rev-vdW-DF2 run on Si(110) covered with hydrogen except at the reacting site, band of the bend of SiH bonded to Ge and two Si (2 modes per cell) at the reacting site before the step SiH2Cl2(g) → SiH2Cl* + Cl* (at two bonded surface atoms (bare Ge and bare Ge)), 1.3 nm² cell finished: intensity-weighted mean harmonic frequency = 590 cm^-1
HSE06-D3(BJ) run on a-SiO2 terminated by OH at an areal density of 4.1 nm⁻², band of the bend of OH bonded to Si (mixed with the Si-O stretch of OH bonded to Si; motion of the slab's own bonds; the 4th highest in wavenumber of 4 such; 3 modes per cell), 1.5 nm² cell (remark: such values missed their lab check in r2SCAN+rVV10; one small patch, and a learned potential made the glass; less sure, as it couples to atoms that were held) finished: intensity-weighted mean harmonic frequency = 859 cm^-1